{"formula": "Pca2₁ Hf0.5Zr0.5O2", "case": "(101)-oriented film at -1% epitaxial strain, biaxial, one Hf16Zr16O64 special quasirandom structure, uniform switching in which polar layers become spacers and vice versa", "xc": "DFT-PBEsol", "remark": "the same calculation in r2SCAN+rVV10 missed its lab check; real films switch at far lower fields", "intrinsic coercive field from the maximum slope of the switching path, forward [MV/cm]": 12.6, "homogeneous-switching coercive field from the path's steepest slope, backward [MV/cm]": 14.2}
{"formula": "Ca and Ge co-doped wurtzite AlN (25% and 25% of cation sites, respectively)", "case": "fully relaxed, one Al24Ca12Ge12N48 SQS, uniform switching through the layered hexagonal (P6_3/mmc) structure", "xc": "DFT (LDA)", "remark": "the same calculation in r2SCAN+rVV10 missed its lab check; real films switch at far lower fields", "intrinsic coercive field from the maximum slope of the switching path, forward [MV/cm]": 30.6, "homogeneous-switching coercive field from the path's steepest slope, backward [MV/cm]": 28.3}
{"formula": "Sc- and W-codoped o-Hf0.5Zr0.5O2 (Pca2₁), Sc at 6.25% and W at 3.12% of the cation sublattice", "case": "stress-free boundary conditions, one quasirandom Zr15Hf14Sc2WO64 simulation cell, whole-cell polarization switching that swaps polar and spacer layers", "xc": "DFT-r2SCAN", "remark": "the same calculation in r2SCAN+rVV10 missed its lab check; another path to the same state is lower; real films switch at far lower fields", "intrinsic coercive field from the maximum slope of the switching path, forward [MV/cm]": 14.3, "homogeneous-switching coercive field from the path's steepest slope, backward [MV/cm]": 11.1}
{"formula": "Ca-doped polar orthorhombic ZrO2 (Pca2₁) with Ca on 6.25% of cation sites and charge-compensating vacancies on 3.12% of O sites", "case": "0% biaxially strained (001) film, disorder represented by a single Zr30Ca2O62 SQS, concerted polarization flip via Pbcm as the oxygens pass between cations from one side of their plane to the other", "xc": "r²SCAN+rVV10", "remark": "this method missed its lab check; the polar phase is strongly distorted; real films switch at far lower fields", "intrinsic coercive field from the maximum slope of the switching path, forward [MV/cm]": 15.2, "homogeneous-switching coercive field from the path's steepest slope, backward [MV/cm]": 19.5}
{"formula": "Ho-doped polar orthorhombic HfO2 (Pca2₁) with Ho on 6.25% of cation sites and charge-compensating vacancies on 1.56% of O sites", "case": "stress-free boundary conditions, one quasirandom Hf30Ho2O63 simulation cell, whole-cell polarization switching that swaps polar and spacer layers", "xc": "r²SCAN+rVV10", "remark": "this method missed its lab check; another path to the same state is lower; real films switch at far lower fields", "intrinsic coercive field from the maximum slope of the switching path, forward [MV/cm]": 17.5, "homogeneous-switching coercive field from the path's steepest slope, backward [MV/cm]": 15.0}
{"formula": "polar Pca2₁ phase of ZrO2 with 6.25 cat.% Y and H on 3.12% of anion sites", "case": "zero stress, single Zr30Y2O62H2 SQS, homogeneous polarization switching via the tetragonal phase", "xc": "DFT-r2SCAN", "remark": "the same calculation in r2SCAN+rVV10 missed its lab check; real films switch at far lower fields", "intrinsic coercive field from the maximum slope of the switching path, forward [MV/cm]": 8.3, "homogeneous-switching coercive field from the path's steepest slope, backward [MV/cm]": 7.1}
{"formula": "wurtzite-structure AlN with 6.25% cation-site occupancy by hafnium and 2.08% charge-compensating metal-site vacancies", "case": "(0001) film, +2% biaxial strain, Al44Hf3N48 SQS cell, homogeneous polarization switching via the h-BN-like structure", "xc": "DFT-r2SCAN", "remark": "the same calculation in r2SCAN+rVV10 missed its lab check; real films switch at far lower fields", "intrinsic coercive field from the maximum slope of the switching path, forward [MV/cm]": 22.1, "homogeneous-switching coercive field from the path's steepest slope, backward [MV/cm]": 22.3}
{"formula": "Ti-substituted Pca2₁ Hf0.5Zr0.5O2, 12.5% of cation sites", "case": "-2% biaxially strained (111) film, disorder represented by a single Hf14Zr14Ti4O64 SQS, concerted polarization flip via Pbcm as the oxygens pass between cations from one side of their plane to the other", "xc": "DFT-PBEsol", "remark": "the same calculation in r2SCAN+rVV10 missed its lab check; real films switch at far lower fields", "intrinsic coercive field from the maximum slope of the switching path, forward [MV/cm]": 13.4, "homogeneous-switching coercive field from the path's steepest slope, backward [MV/cm]": 12.9}
{"formula": "Ca and Zr co-doped wurtzite GaN (8.33% and 8.33% of cation sites, respectively)", "case": "(0001) film, +2% biaxial strain, Ga40Ca4Zr4N48 SQS cell, homogeneous polarization switching via the h-BN-like structure", "xc": "DFT (LDA)", "remark": "the same calculation in r2SCAN+rVV10 missed its lab check; real films switch at far lower fields", "intrinsic coercive field from the maximum slope of the switching path, forward [MV/cm]": 27.7, "homogeneous-switching coercive field from the path's steepest slope, backward [MV/cm]": 27.1}
{"formula": "ferroelectric orthorhombic Hf0.5Zr0.5O2 (space group Pca21) with 6.25% of the anion sites occupied by S", "case": "stress-free boundary conditions, one quasirandom Hf16Zr16O60S4 simulation cell, whole-cell polarization switching that swaps polar and spacer layers", "xc": "DFT-r2SCAN", "remark": "the same calculation in r2SCAN+rVV10 missed its lab check; real films switch at far lower fields", "intrinsic coercive field from the maximum slope of the switching path, forward [MV/cm]": 17.0, "homogeneous-switching coercive field from the path's steepest slope, backward [MV/cm]": 7.8}
{"formula": "Ti-substituted Pca2₁ HfO2, 12.5% of cation sites", "case": "(111)-oriented film at -2% epitaxial strain, biaxial, one Hf28Ti4O64 special quasirandom structure, uniform switching in which polar layers become spacers and vice versa", "xc": "DFT-r2SCAN", "remark": "the same calculation in r2SCAN+rVV10 missed its lab check; real films switch at far lower fields", "intrinsic coercive field from the maximum slope of the switching path, forward [MV/cm]": 8.5, "homogeneous-switching coercive field from the path's steepest slope, backward [MV/cm]": 9.5}
{"formula": "Ca and Zr co-doped wurtzite GaN (16.7% and 16.7% of cation sites, respectively)", "case": "(0001) film, +2% biaxial strain, Ga32Ca8Zr8N48 SQS cell, homogeneous polarization switching via the h-BN-like structure", "xc": "DFT-PBEsol", "remark": "the same calculation in r2SCAN+rVV10 missed its lab check; real films switch at far lower fields", "intrinsic coercive field from the maximum slope of the switching path, forward [MV/cm]": 19.5, "homogeneous-switching coercive field from the path's steepest slope, backward [MV/cm]": 19.6}